Computed values

NiZr2S4 [C2/m] was studied in DFT (r2SCAN), where its net magnetization equals 0.0 Bohr magnetons per atom.
BCNa [R3m] was studied in r2SCAN+rVV10, where its net magnetization equals 0.0 Bohr magnetons per atom.
O5RbSbZr [Pnma] was studied in DFT (r2SCAN), where its net magnetization equals 0.0 Bohr magnetons per atom.
Within r2SCAN0, LuAlF6 [Fm-3m] is found to have a net magnetization of 0.0 Bohr magnetons per atom.
IrSeSn [P21/c] was studied in DFT-PBE, where its net magnetization equals 0.0 Bohr magnetons per atom.
Fe4Hf2MnPt [Fd-3m] was studied in DFT (r2SCAN), where its net magnetization equals 1.5 Bohr magnetons per atom.
Cl6MnNiRb2 [P4/mmm] was studied in r2SCANh, where its net magnetization equals 0.0 Bohr magnetons per atom.
Within r2SCAN+rVV10, LiScSe2 [Cmme] is found to have a net magnetization of 0.0 Bohr magnetons per atom.
Within DFT (r2SCAN), AsCsIr2Sn [I4mm] is found to have a net magnetization of 0.0 Bohr magnetons per atom.
TlLuO2 [P-3m1] was studied in HSE06+D3, where its net magnetization equals 0.0 Bohr magnetons per atom.
Au2CoGa6 [Immm] was studied in DFT (r2SCAN), where its net magnetization equals 0.0 Bohr magnetons per atom.
Within DFT (r2SCAN), orthorhombic osmium diboride [Pmmn] is found to have a net magnetization of 0.0 Bohr magnetons per atom.
Within DFT (r2SCAN), EuO4Y2 [Cmcm] is found to have a net magnetization of 0.0 Bohr magnetons per atom.
Lu3P4Y2 [R-3m] was studied in DFT-PBE, where its net magnetization equals 0.0 Bohr magnetons per atom.
Within DFT-PBE, ThIr2P2 [P3121] is found to have a net magnetization of 0.0 Bohr magnetons per atom.
Sr2MnPdSi [Cmcm] was studied in DFT-PBE, where its net magnetization equals 0.0 Bohr magnetons per atom.
Within DFT (r2SCAN), KNiSbSr [Pnma] is found to have a net magnetization of 0.0 Bohr magnetons per atom.
Within DFT (r2SCAN), GeMgO6Y2 [R3] is found to have a net magnetization of 0.0 Bohr magnetons per atom.
MnTe5Zn4 [I-4] was studied in r2SCAN+rVV10, where its net magnetization equals 0.0 Bohr magnetons per atom.
Within hybrid DFT (HSE06), potassium aluminum sulfate (KAl(SO4)2) [C2/m] is found to have a net magnetization of 0.0 Bohr magnetons per atom.
Within DFT (r2SCAN), Cu3Ge3Mn2 [P63/mcm] is found to have a net magnetization of 0.0 Bohr magnetons per atom.
Within r2SCAN+rVV10, At2I4K2Ti [P4/mnc] is found to have a net magnetization of 0.0 Bohr magnetons per atom.
Within hybrid DFT (HSE06), calcium titanate (CaTiO3) [P4/mbm] is found to have a net magnetization of 0.0 Bohr magnetons per atom.
Within DFT (r2SCAN), Hg6Si2Sm7 [I4/mmm] (remark: 4f moments left out; the magnetic order is undecided) is found to have a net magnetization of 0.1 Bohr magnetons per atom.
Within DFT (r2SCAN), Ba2K2Pt3 [I213] is found to have a net magnetization of 0.0 Bohr magnetons per atom.
Mn4O8Rb [C2/m] was studied in DFT (r2SCAN) (remark: the magnetic order is undecided), where its net magnetization equals 0.0 Bohr magnetons per atom.
AsBaBiZn [I4/mmm] was studied in DFT (r2SCAN), where its net magnetization equals 0.0 Bohr magnetons per atom.
As2PoTe2 [Pnma] was studied in r2SCAN+rVV10, where its net magnetization equals 0.0 Bohr magnetons per atom.
Within r2SCAN+U, FePdIr2O6 [Cmmm] is found to have a net magnetization of 0.2 Bohr magnetons per atom.
Within DFT (r2SCAN), Li7Sn [Fm-3m] is found to have a net magnetization of 0.0 Bohr magnetons per atom.
PClF4 [Cmcm] was studied in r2SCAN+D4, where its net magnetization equals 0.0 Bohr magnetons per atom.
Bi2MgSr2 [Cmc21] was studied in r2SCAN+rVV10, where its net magnetization equals 0.0 Bohr magnetons per atom.